DFT results

crystal  space group  case  functional  remark  result
2H-MoTe2  -  Pb-for-Mo substitution  r2SCAN+rVV10  this charge state isn't settled  Bader charge of the Pb atom in charge state +2 0.60 e
As2 Se3  C2/m, No. 12  Pb-for-As substitution, on the 4i site with 3 Se neighbours at a mean 2.47 Å  r2SCAN+rVV10  -  Bader charge of the Pb atom in charge state -1 0.89 e
PbF2(111) in the β phase  -  top Pb atom (originally bonded to 7 F) carrying 1 Me2amd (the surface has 1 F fewer; Me2amd = N,N'-dimethylacetamidinate), 1.35 nm² cell  r2SCAN+rVV10  -  atomic charge of Pb from Bader analysis 1.55 e; overall QTAIM (Bader) charge of the ligands -0.69 e; outward displacement of the Pb atom -0.17 Å; shortest surface bond of the Pb atom 2.38 Å; number of unbroken bonds between the Pb atom and the surface 6